DFT (r2SCAN) predicts that BaIr4S8 (space group C2/m) has a r2SCAN gap without the coupling of 1.13 eV.

r²SCAN+rVV10 gives Sc2SnSe4 (space group C2/m) a volume of 26 Å³ per atom.

DFT (r2SCAN) predicts that Ba2AgIn3Sn4 (space group P-4m2) has a mean Bader basin volume (Ba) of 30.3 Å³, a mean Bader basin volume (Ag) of 26.3 Å³, a mean Bader basin volume (In) of 28.0 Å³ and a mean Bader basin volume (Sn) of 33.2 Å³.

r²SCAN+U gives K2Mn(CO3)2 (space group R-3m) a nearest neighbours (C–O) of 1.29 Å, a nearest neighbours (Mn–O) of 2.18 Å and a nearest neighbours (K–O) of 2.76 Å.

DFT (r2SCAN) gives Sc2GaAs (space group Cmcm) a shear modulus of 53.2 GPa, a Young's modulus of 132 GPa, a Poisson ratio of 0.24, a density of 4.78 g/cm³, a hydrostatic bulk modulus of 84.1 GPa and a universal anisotropy index of 0.41.

r²SCAN+rVV10 predicts that AcCuCl4 (space group I41/a) has a volume of 25 Å³ per atom.

DFT (r2SCAN) gives NiPd3Ga4 (space group R3) an interband ε2 (3 eV) of 14 and an interband ε2 (5 eV) of 8.0.

DFT (r2SCAN) gives LaPd4Se2 (space group P42/mnm) a field gradient Vzz (La) of 6.48 ×10²¹ V/m², a field gradient's asymmetry (La) of 0.21, a quadrupole coupling size (La) of 32.3 MHz, a highest NQR line (La) of 6.88 MHz, a field gradient Vzz (Se) of -20.8 ×10²¹ V/m² and a field gradient's asymmetry (Se) of 0.21.

DFT (r2SCAN) predicts that ScPdIn2 (space group I4/mmm) has a formation energy of -0.6 eV per atom.

DFT (r2SCAN) gives Nd2Zn15Ge2 (space group R-3m) a states at the Fermi level of 0.23 per eV per atom.

DFT (r2SCAN) gives LaPtP (space group P63/mmc) a nearest neighbours (Pt–P) of 2.44 Å and a nearest neighbours (La–Pt) of 3.19 Å.

DFT (r2SCAN) gives TaMnFe4 (space group F-43m) a magnetisation of 1.78 T and a spin polarisation at Fermi level of -3 %.

hybrid DFT (HSE06) gives SrLaCuGaO5 (space group Cc) a sizes of the largest moments within atomic spheres (Cu) of 0.68 μB.

DFT (r2SCAN) gives Sc8PtAl2 (space group Immm) a magnetic moment of 0.0 μB per atom.

DFT (r2SCAN) gives Fe3Sn2 (space group Pnma) a nearest neighbours (Fe–Fe) of 2.50 Å and a nearest neighbours (Fe–Sn) of 2.62 Å.

DFT (r2SCAN) gives V6WAl (space group Pm-3) a mean Bader charge (V) of 0.35 e, a mean Bader charge (W) of -1.72 e and a mean Bader charge (Al) of -0.40 e.

DFT (r2SCAN) predicts that Ca2Mg3Pt2 (space group C2/m) has an elastic constant (C11) of 82.8 GPa, an elastic constant (C12) of 41.8 GPa, an elastic constant (C13) of 36.8 GPa, an elastic constant (C22) of 96.2 GPa, an elastic constant (C23) of 54.3 GPa and an elastic constant (C33) of 90.7 GPa.

r²SCAN+rVV10 predicts that C16H7CuN9 (space group P-1) has a site moments (Cu) of 0.68 μB.

r²SCAN+U gives Na2CrH2F8 (space group C2/m) a shear modulus of 21.4 GPa, a Young's modulus of 53.8 GPa, a Poisson ratio of 0.26, a density of 2.97 g/cm³, a hydrostatic bulk modulus of 36.0 GPa and a universal anisotropy index of 0.63.

r²SCAN+rVV10 gives PdSbTe (space group P21/c) a unscreened plasma energy of free electrons of 3.82 eV, a least unscreened plasma energy over polarisations of 3.23 eV, a lowest plasmon of 16.47 eV, a sunlight absorbed by an opaque piece of 43 %, a daylight through a 10 nm film of 19 % and a width of hyperbolic range of 0.00 eV.

DFT (r2SCAN) gives W2Mn2Fe2GaAl (space group P-4m2) a states at the Fermi level of 0.29 per eV per atom.

DFT (r2SCAN) predicts that TiTaPdCu (space group P4mm) has a quadrupole coupling size (Ta) of 664 MHz, a highest NQR line (Ta) of 142 MHz, a field gradient Vzz (Pd) of -6.08 ×10²¹ V/m², a field gradient's asymmetry (Pd) of 0.00, a quadrupole coupling size (Pd) of 97.0 MHz and a highest NQR line (Pd) of 29.1 MHz.

r²SCAN+rVV10 predicts that Cu2ZrSe3 (space group P21/m) has an energy above hull of 45 meV/atom, a cohesive energy of 4.56 eV/atom and a density of 5.82 g/cm³.

DFT (r2SCAN) gives Cu2AlTeSe2 (space group Cmc21) a resistivity times mean free path along worst axis of 44.8 ×10⁻¹⁶ Ω m².